Computed values

- Co3Cu2NiW2 in C2: LAK (remark: doubtful: it includes the strain energy of another functional's geometry) energy of mixing ΔE_mix (reference states: W2Co3Ni3 and W2Co3Cu3, both in space group R32) -8.175 meV per atom